{"compound": "the reaction Ir(CH2CHCH2)(CO)3* → Ir(CH2CHCH)(CO)3* + H* on Ir(211) precovered with 5.5 H per nm²", "system": "1.82 nm² cell", "method": "rev-vdW-DF2", "carbon-hydrogen distance in the activated complex (bond being broken) [angstrom]": 1.51, "magnitude of the imaginary vibrational wavenumber at the saddle point, slab kept rigid [1/cm]": 802, "net Bader charge of the adsorbate at the transition state [e]": -0.30, "ΔE_ZPE‡ for the forward reaction [eV]": -0.12}